Computed values

1. CdSnGeO$_{5}$ (space group #15): DFT-r2SCAN lattice constant a 6.801 Å, lattice parameter b 8.939 Å, c-axis length 7.339 Å
2. ScZr4N5, (110) film, about 10 Å thick ({210} on the underlying cubic axes): DFT-PBEsol lattice constant a 4.528 Å, lattice parameter b 10.14 Å, average nearest-neighbour interatomic distance 2.163 Å, distance between the outermost atomic planes 9.056 Å